Calculated properties

| Compound | Symmetry | Method | Result |
|---|---|---|---|
| PtRhS₄ | C2/m, monoclinic | r²SCAN+rVV10 | nearest neighbours (Rh–S) 2.36 Å; nearest neighbours (Pt–S) 2.38 Å |
| SrCuBi₂ | I4/mmm, tetragonal | r²SCAN+rVV10 | nearest neighbours (Cu–Bi) 2.71 Å; nearest neighbours (Bi–Bi) 3.24 Å; nearest neighbours (Sr–Cu) 3.41 Å |
| La₈Te₄SeS₃ | R3̄m, rhombohedral | r²SCAN+rVV10 | nearest neighbours (La–S) 2.93 Å; nearest neighbours (La–Se) 3.00 Å; nearest neighbours (La–Te) 3.21 Å |
| BaPtF | R3̄m, rhombohedral | DFT (r2SCAN) | nearest neighbours (Pt–Pt) 2.53 Å; nearest neighbours (Ba–F) 2.69 Å |
| Hf₂NbMn₈Al | P3m1, trigonal | DFT (r2SCAN) | nearest neighbours (Mn–Mn) 2.45 Å; nearest neighbours (Mn–Al) 2.88 Å; nearest neighbours (Hf–Mn) 2.91 Å; nearest neighbours (Nb–Mn) 2.91 Å |
| FeNbN | P4/nmm, tetragonal | DFT (r2SCAN) | nearest neighbours (Fe–N) 2.05 Å; nearest neighbours (Nb–N) 2.17 Å |
| Ca₅Au₄Zn | P4/mmm, tetragonal | DFT (r2SCAN) | nearest neighbours (Ca–Au) 3.11 Å; nearest neighbours (Ca–Zn) 3.16 Å |
| SrLaMgIn | F-43m | DFT (r2SCAN) | nearest neighbours (La–Mg) 3.49 Å; nearest neighbours (Sr–In) 3.49 Å; nearest neighbours (Sr–Mg) 3.49 Å |
| Tl₃Ca₂HgF₉ | P3̄m1, trigonal | DFT (r2SCAN) | nearest neighbours (Ca–F) 2.20 Å; nearest neighbours (Hg–F) 2.28 Å; nearest neighbours (Tl–F) 2.94 Å |
| BaNiSn | P21/c | DFT (r2SCAN) | nearest neighbours (Ni–Sn) 2.52 Å; nearest neighbours (Ba–Ni) 2.97 Å |
| Mn₃CoP₄ | Pm, monoclinic | DFT (r2SCAN) | nearest neighbours (Mn–P) 2.21 Å; nearest neighbours (Co–P) 2.24 Å |
| BaAuUTe₃ | Cmcm, orthorhombic | r²SCAN+rVV10 | nearest neighbours (Au–Te) 2.77 Å; nearest neighbours (U–Te) 3.14 Å; nearest neighbours (Ba–Te) 3.47 Å |
| KBaAu₂H₆ | C2/c, monoclinic | DFT (r2SCAN) | nearest neighbours (H–H) 0.80 Å; nearest neighbours (Au–H) 1.65 Å; nearest neighbours (K–H) 2.63 Å; nearest neighbours (Ba–H) 2.75 Å |
| Ti₆FePd | C2/m, monoclinic | DFT (r2SCAN) | nearest neighbours (Ti–Fe) 2.35 Å; nearest neighbours (Fe–Pd) 2.76 Å |
| SrCo₄Ge₆ | I4̄2m, tetragonal | DFT (r2SCAN) | nearest neighbours (Co–Ge) 2.29 Å; nearest neighbours (Sr–Ge) 3.07 Å |
| Cu2GeSe4 | I-42m | DFT (r2SCAN) | nearest neighbours (Cu–Se) 2.36 Å; nearest neighbours (Ge–Se) 2.39 Å |
| Ce2SeBr2 | R-3m | r²SCAN+rVV10 | nearest neighbours (Ce–Se) 2.95 Å; nearest neighbours (Ce–Br) 3.05 Å |
| YCuZn | P6̄m2, hexagonal | DFT (r2SCAN) | nearest neighbours (Cu–Zn) 2.47 Å; nearest neighbours (Y–Cu) 3.07 Å |
| CaGdNi₂Al₄ | Amm2, orthorhombic | DFT (r2SCAN) | nearest neighbours (Ni–Al) 2.44 Å; nearest neighbours (Ca–Ni) 2.81 Å; nearest neighbours (Gd–Ni) 2.83 Å |
| In5Bi2Te | Cm | r²SCAN+rVV10 | nearest neighbours (In–Te) 3.04 Å; nearest neighbours (In–In) 3.06 Å; nearest neighbours (In–Bi) 3.09 Å |
| Ca₂Pt₂ZnIn₃ | Cm, monoclinic | DFT (r2SCAN) | nearest neighbours (Pt–Zn) 2.68 Å; nearest neighbours (Pt–In) 2.72 Å; nearest neighbours (Ca–Pt) 2.90 Å |
| Ba2InBiAs | P21/m | r²SCAN+rVV10 | nearest neighbours (In–As) 2.57 Å; nearest neighbours (In–Bi) 2.94 Å; nearest neighbours (Ba–As) 3.12 Å |
| Rb₂AgAlSb₂ | Ibam, orthorhombic | r²SCAN+rVV10 | nearest neighbours (Al–Sb) 2.74 Å; nearest neighbours (Ag–Sb) 2.96 Å; nearest neighbours (Rb–Sb) 3.60 Å |
| C16H16S8 | P21/c | r²SCAN+rVV10 | nearest neighbours (C–H) 1.09 Å; nearest neighbours (C–C) 1.22 Å; nearest neighbours (C–S) 1.65 Å |